{"compound": "Cs2H2Te", "space_group": "C2/c, No. 15", "method": "DFT (r2SCAN)", "shear modulus (Hill average) [GPa]": 2.61, "Young's modulus (Hill average) [GPa]": 7.25, "Poisson's ratio (Hill average)": 0.391, "longitudinal speed of sound in a polycrystal [km/s]": 1.989, "transverse speed of sound in a polycrystal [km/s]": 0.842}
{"compound": "Sr2CrO3H", "space_group": "Immm", "method": "SevenNet-l3i5 (machine-learned potential)", "remark": "not the ground state", "shear modulus (Hill average) [GPa]": 65.36, "Young's modulus (Hill average) [GPa]": 160.4, "Poisson's ratio (Hill average)": 0.227, "longitudinal speed of sound in a polycrystal [km/s]": 6.116, "transverse speed of sound in a polycrystal [km/s]": 3.635, "elastic Debye temperature [K]": 506.4}
{"compound": "Ga2Hf4S", "space_group": "C2/m, No. 12", "method": "PET-OMat-S (machine-learned potential)", "shear modulus (Hill average) [GPa]": 68.13, "Young's modulus (Hill average) [GPa]": 173.3, "Poisson's ratio (Hill average)": 0.272, "longitudinal speed of sound in a polycrystal [km/s]": 4.420, "transverse speed of sound in a polycrystal [km/s]": 2.474, "elastic Debye temperature [K]": 308.0}
{"compound": "Cd3SnPb2As3Sb3", "space_group": "Cm", "method": "PET-MAD-S 1.6 (machine-learned potential)", "shear modulus (Hill average) [GPa]": 15.85, "Young's modulus (Hill average) [GPa]": 42.27, "Poisson's ratio (Hill average)": 0.333, "longitudinal speed of sound in a polycrystal [km/s]": 3.186, "transverse speed of sound in a polycrystal [km/s]": 1.594, "elastic Debye temperature [K]": 167.0}